Computed values

Al₃Hf [I4/mmm, no. 139], Hf lattice sites left vacant at random, D022 structure, 6.2 per 100 lattice sites, or 25% of the Hf sites / PBEsol / typical Hf–Hf NN distance: 3.85 Å / typical separation of Hf from its nearest Al neighbour: 2.76 Å / typical Al–Al NN distance: 2.73 Å